gas-phase dissociative ionization e⁻ + Ti(C5Me5)(OMe)2 → Ti(OMe)2 + C5Me5⁺ + 2 e⁻
functional: PBE0-D3(BJ)//ωB97X-D3(BJ)
remark: not checked against measurements
thermodynamic threshold energy at 0 K: 10.51 eV

RuO₄ adsorbed on amorphous SiO₂ functionalized with Si-CH₃ groups at 4.1 per nm², coverage 0.69 per nm², intact
functional: CCSD(T)-corrected RPA+rSE//r2SCAN+rVV10
remark: not checked against measurements; one small patch, and a learned potential made the glass; at best metastable, as a reacted form is lower in r2SCAN+rVV10
adsorption energy, defined as E(adsorbate/surface) − E(surface) − E(free adsorbate): -0.54 eV

gaseous (tert-butylimido)tris(dimethylamido)tantalum (Ta(NtBu)(NMe2)3), C atom (bonded to 3 H and C; one of 3 alike), isolated molecule
functional: r2SCAN+rVV10
r(C-H): 1.09 Å
bond distance R(C–C): 1.53 Å

adsorbate-free W(110), C atom (in C8H10O2Ru; bonded to O and Ru, and to 3 W of the surface; C-O 1.31 Å, C-Ru 2.03 Å, C-surface W 2.19 to 2.33 Å) of reacted tricarbonyl(2,3-dimethylbutadiene)ruthenium (split into C8H10O2Ru (on W) and CO (on W)), coverage 0.88 per nm²
functional: PBEsol ΔSCF on r2SCAN+rVV10 geometries
remark: its lab check passed, but had no case like this; other products may be lower
Fermi-referenced C 1s XPS binding energy calibrated to a single measured peak: 285.09 eV

amorphous HfO₂ film surface with an areal OH density of 6.7/nm², reaction MoO2Cl2 → MoO2Cl* + Cl* at a full inhibitor layer of butanethiol (bound by BuSH + OH* → C4H9S* + H2O; 3.3 per nm²), less one molecule per cell,, 1.19 nm² cell
functional: r2SCAN+rVV10
remark: not checked against measurements; in the adsorbed product the ligand only bridges to the surface; one patch of a glass that a learned potential made
energy change of reaction from isolated reactants to adsorbed products: -1.30 eV

amorphous InGaZnO4 (cooled at 270 K/ps), O atom (bonded to 1 In, 1 Ga and 1 Zn at 1.83 to 2.10 Å), defect-free, quenched sample 1
functional: HSE06 on r2SCAN geometries
remark: such values missed their lab check; a learned potential made the glass; the sign means little, as η is near 1
¹⁷O quadrupolar coupling constant C_Q: -2.53 MHz

(213̄0)-plane 180° domain wall of wz-Al₀.₃₃₃Ga₀.₆₆₇N, an IDB* with a kink every 2½ cells, whose step moves those kinks, one random arrangement of 216 sites
functional: r2SCAN+rVV10
remark: not checked against measurements
domain wall energy: 370 mJ/m²

gaseous SiBr(OMe), name: bromo(methoxo)silicon
functional: ωB97M-V//ωB97X-D3(BJ)
Br 4p contribution to the orbital from which the electron is removed in vertical ionisation: 36 %
Si 3s contribution to the orbital from which the electron is removed in vertical ionisation: 32 %
Si 3p contribution to the orbital from which the electron is removed in vertical ionisation: 24 %
root-mean-square (RMS) radius of the orbital from which the electron is removed in vertical ionization: 1.9 Å

initially bare MgO(100), after replacing 0.7 O per nm² by 2 Cl each, 1.41 nm² cell
functional: HSE06//r2SCAN+rVV10
vacuum level shift relative to the unmodified surface, referenced to the electrostatic potential deep in the slab: 1.11 eV

S substituting for Al at the coincidence interface of NiAl(110) with bcc Ta(110), one solute atom per 0.70 nm², matched at 2:3 surface cells, rotated by 0°, Ta strained by 0.1% and 0.1%
functional: RPBE
remark: the same calculation in r2SCAN missed its lab check; an idealized interface, with no sites tried inside the Ta; the conductor would break within itself first
ΔW_sep per solute atom (Rice-Wang), solute on the NiAl fracture surface, negative for embrittlement: -0.60 eV

indium zinc oxide (amorphous, 1 In per 3 Zn), O atom (bonded to 2 In and 2 Zn; 3.44 Å from the defect) at an O vacancy (charge +2; the missing O was bonded to 1 In and 3 Zn; nearest metals Zn at 2.0 Å, Zn at 2.3 Å, In at 2.6 Å, Zn at 2.7 Å and Zn at 3.3 Å)
functional: r2SCAN meta-GGA
remark: such values missed their lab check; a learned potential made the glass
¹⁷O quadrupolar coupling constant C_Q: -1.94 MHz
electric-field-gradient (EFG) asymmetry η: 0.43

wz-AlN with a cation-site Sc concentration of 27.1%, (0001) film at 0% biaxial strain, one quasi-random Al35Sc13N48 cell, single domain
functional: r2SCAN meta-GGA
remark: not checked against measurements
d33,f along the film normal: 8.86 pm/V

amorphous In-Ga-Zn-O (In:Ga:Zn = 1:3:6), hydroxyl's H at interstitial H (charge +1)
functional: r2SCAN meta-GGA
remark: such values missed their lab check, which had only other elements; a learned potential made the glass; some sites aren't minima in HSE06; some sites include a lasting rearrangement of the glass
mean abs(C_Q) for ²H over 15 sites: 0.230 MHz
lowest absolute value of C_Q(²H) across 15 sites: 0.138 MHz
maximum magnitude of the ²H quadrupolar coupling constant C_Q over 15 sites: 0.306 MHz
1σ spread in the magnitude of C_Q(²H) across 15 sites: 0.059 MHz
mean magnitude of the ²H quadrupolar coupling constant C_Q over the 3 sites whose O is bonded to 1 Ga and 1 Zn: 0.257 MHz
mean magnitude of the ²H quadrupolar coupling constant C_Q over the 3 sites whose O is bonded to 1 In and 2 Zn: 0.211 MHz

amorphous In-Ga-Zn oxide (In:Ga:Zn = 2:3:1), O atom (neighbours Ga at 1.87 Å (which has 4 O), Ga at 1.96 Å (4 O), In at 2.18 Å (5 O); 2.03 Å from the defect) at an O vacancy holding one H (charge +1; as H on metal; the missing O was bonded to 1 In, 2 Ga and 1 Zn; nearest metals Ga at 2.0 Å, Ga at 2.2 Å, Zn at 2.2 Å, In at 2.6 Å and Ga at 2.9 Å)
functional: r2SCAN meta-GGA
remark: not checked against measurements; a learned potential made the glass; includes a lasting rearrangement of the glass; without the cell's charged background, about 0.2 eV higher per unit of positive charge; with the core hole its sign may differ
initial-state chemical shift of the O 1s binding energy from its mean in the defect-free film: 0.78 eV
defect-induced initial-state shift in the O 1s binding energy of the same atom: 1.04 eV

loss of H⁺ from the neutral complex [Te(OH)₆] to give [TeO(OH)₅]⁻ in water
functional: r2SCAN-D4/SMD//B3LYP-D4 with 12 explicit outer waters
remark: the same calculation in ωB97M-V/SMD missed its lab check; the method's mean absolute error on like measurements is 2.6 log units
pKa value at 25 °C: 4.5

amorphous Si3N4 with 4.3 NH2 and 4.3 NH per nm², reaction [CH3O3S]* + HfCp(NMe2)3 → NMe2* + [CH3O3S]Hf(C5H5)(NMe2)2 (HfCp(NMe2)3 = (cyclopentadienyl)tris(dimethylamido)hafnium) at a full inhibitor layer of methanesulfonic acid (bound by MeSO3H + NH2* → CH3SO3* + NH3; 3.4 per nm²), less one molecule per cell,, 1.16 nm² cell, gas at 10 Pa
functional: transition-state theory on HSE06-D3(BJ)//r2SCAN+rVV10
remark: not checked against measurements; a higher saddle may lie on the way; an unconfirmed saddle; its edge-sharing tetrahedra may be unusually reactive; one patch of a glass that a learned potential made; the slab has a lower form; with estimated vibrations
common logarithm of the net per-site reaction rate in s⁻¹ at 150 °C, competition from other reactions ignored: -32.0
common logarithm of the net per-site reaction rate in s⁻¹ at 250 °C, competition from other reactions ignored: -26.7
common logarithm of the net per-site reaction rate in s⁻¹ at 350 °C, competition from other reactions ignored: -23.1

gaseous Ru(C2H4)(CO)⁺, doublet, cation of: carbonyl(ethylene)ruthenium
functional: PBE0-D3(BJ)//ωB97X-D3(BJ)
electronic energy difference E(quartet) − E(doublet): 0.34 eV

HfO₂ (polar orthorhombic Pca2₁) doped with Ba on 3.12% of the cation sublattice and charge-balanced by vacancies on 1.56% of O sites, (111) film at +1% biaxial strain, one quasi-random Hf31BaO63 cell, uniform polarization reversal with oxygen crossing the cation planes, through Pbcm
functional: DFT (PBEsol)
remark: not checked against measurements
energy barrier for polarization reversal: 163.2 meV per formula unit
energy difference between the reversed and initial states at fixed dopant positions: 1.3 meV per formula unit
Ps along c (ΔP/2): 66.4 μC cm⁻²

hcp Ru in P63/mmc, r2SCAN structure
functional: r2SCAN + Boltzmann transport with a constant mean free path
remark: not checked against measurements
orbital magnetoresistance with the field perpendicular to the current (three-axis average, field × mean free path = 100 T nm): 0.43 %
orbital magnetoresistance with the field perpendicular to the current (three-axis average, field × mean free path = 1000 T nm): 15 %
longitudinal orbital MR (three-axis average, field × mean free path = 100 T nm): 0.096 %
longitudinal orbital MR (three-axis average, field × mean free path = 1000 T nm): 2.9 %

SiH₂N(CH₃)₂* → N(CH₃)₂* + SiH₂* step on Si-terminated RhSi(011), MnP prototype, with b < a < c
functional: rev-vdW-DF2
N-Si bond length in the transition state (breaking bond): 2.64 Å
imaginary frequency of the transition state (magnitude, rigid slab): 132 1/cm
net Bader charge of the adsorbate at the transition state: -0.14 e
ZPE correction to the forward barrier: -0.04 eV

wz-ZnO with a cation-site Cd concentration of 25%, (0001) film at +2% biaxial strain, one quasi-random Zn36Cd12O48 cell
functional: r2SCAN+rVV10
V/N_cation: 25.64 Å^3
axial ratio c/a: 1.526
mean dimensionless internal parameter, u: 0.3957
mean biaxial stress (tension positive): 3.3 GPa

the reaction MoO2Cl2* + Al* → MoO2Cl* + AlCl* on Mo(110)
functional: RPBE//rev-vdW-DF2
remark: this method puts whole depositions too far uphill
reaction energy E_rxn, non-interacting separate adsorbates: -0.55 eV

gaseous ZrCp(OH)3, name: (cyclopentadienyl)trihydroxozirconium
functional: ωB97X-D3(BJ)
shortest centre–ligand Zr–C bond distance: 2.518 Å
longest centre–ligand distance r_max(Zr–C): 2.529 Å
Zr–O distance (center to ligand): 1.947 Å
Cp-Zr-O angle (min.): 113 deg
largest Cp(centroid)–Zr–O angle: 114 deg
narrowest O–Zr–O angle: 105 deg

Al(CH₃CH(CH₂)CH₃)2Br(ads) on aluminum/scandium-terminated Al₃Sc(111)
functional: detailed balance with unit sticking on rev-vdW-DF2
remark: this method missed its lab check on binding energies
log10(k_des/s⁻¹) at 200 °C: -1.3
log10(k_des/s⁻¹) at 300 °C: 2.2
log10(k_des/s⁻¹) at 400 °C: 4.6

vitreous Zn₂SiO₄, reaction Si-O + H2O → Si-OH + H-O of one molecule with one Si-O bond, at one 1.59 Å bond picked for a low product, with the attacked Si bonded to 4 O, and the leaving O to 1 Si and 1 Zn at an angle of 145° to the bond
functional: r2SCAN+rVV10
remark: this method missed its lab check on reaction energies; a learned potential made the glass; other bonds change too; the search is unsure in glasses with a metal; the molecule splits at another bond first
free energy change of the reaction at 25 °C with every gaseous species at 1 bar: -1.51 eV
free energy change of the reaction at 400 °C with every gaseous species at 1 bar: -0.85 eV
free energy change of the reaction at 900 °C with every gaseous species at 1 bar: -0.01 eV

indium gallium oxide (amorphous, 2 In per 1 Ga), O atom (bonded to 3 In; 2.89 Å from the defect) at interstitial H (charge -1; as H on metal; nearest metals In at 1.9 Å, In at 1.9 Å, In at 2.8 Å, In at 3.0 Å and In at 3.3 Å)
functional: HSE06 on r2SCAN geometries
remark: such values missed their lab check; a learned potential made the glass; usually not the lowest form at this charge; includes a lasting rearrangement of the glass
¹⁷O quadrupolar coupling constant C_Q: 5.46 MHz

gas-phase protolysis Rh(MeCp)(chd) + HCl → Rh(chd)Cl + MeCpH, MeCpH: 1-methylcyclopentadiene, chd: 1,3-cyclohexadiene
functional: ωB97M-V//ωB97X-D3(BJ)
Eckart tunnelling correction κ for the highest-energy TS at 100 °C: 1
Eckart tunnelling correction κ for the highest-energy TS at 200 °C: 1
Eckart tunnelling correction κ for the highest-energy TS at 300 °C: 1
Eckart tunnelling correction κ for the highest-energy TS at 400 °C: 1

(Na, Y)-codoped w-ZnO with Na on 8.33% and Y on 8.33% of cation sites, stress-free, one quasi-random Zn40Na4Y4O48 cell
functional: r2SCAN+rVV10
average QTAIM atomic charge of Zn: 1.28 e
average QTAIM atomic charge of Na: 0.86 e
average QTAIM atomic charge of Y: 2.15 e
average QTAIM atomic charge of O: -1.32 e

amorphous Ga2O3, Ga atom (bonded to 5 O; 3.51 Å from the defect) at an O vacancy (charge +2; the missing O was bonded to 3 Ga; nearest metals Ga at 2.4 Å, Ga at 2.5 Å, Ga at 2.6 Å, Ga at 3.5 Å and Ga at 3.5 Å)
functional: r2SCAN meta-GGA
remark: not checked against measurements; a learned potential made the glass; includes a lasting rearrangement of the glass; without the cell's charged background, about 0.2 eV higher per unit of positive charge; with the core hole its sign may differ
initial-state chemical shift of the Ga 1s binding energy from its mean in the defect-free film: 0.04 eV
defect-induced initial-state shift in the Ga 1s binding energy of the same atom: 0.15 eV

indium gallium oxide (amorphous, 1 In per 1 Ga), In atom (bonded to 7 O; to 6 O without the defect; 2.53 Å from the defect) at interstitial H (charge -1; as a hydroxyl; nearest metals Ga at 2.5 Å, Ga at 2.5 Å, Ga at 2.5 Å, In at 2.5 Å and Ga at 3.1 Å)
functional: LAK on r2SCAN geometries
remark: such values missed their lab check, which had only other elements; a learned potential made the glass; metals trap two of the electrons, and in HSE06 such forms are almost never as stable as charge +1; includes a lasting rearrangement of the glass
¹¹⁵In C_Q: 316 MHz

pyrite-type Bi₂Pt, r2SCAN structure
functional: HSE06 + Boltzmann transport with a constant relaxation time
remark: the same calculation in r2SCAN missed its lab check on Hall coefficients for a constant mean free path; without dispersion, so weakly bound layers or chains may lie too far apart; the mean Hall coefficient's sign depends on the scattering that is assumed
low-field Hall coefficient R0 at T = 295 K: -3.08 ×10⁻¹⁰ m³/C

wurtzite AlN in P63mc, interstitial C, charge -2
functional: r2SCAN meta-GGA
minimum principal value of the onsite force-constant tensor Φii of the carbon atom: 17.7 eV/Å²
middle eigenvalue of the on-site force-constant matrix of C: 22.5 eV/Å²
on-site IFC of C (stiffest axis): 43.5 eV/Å²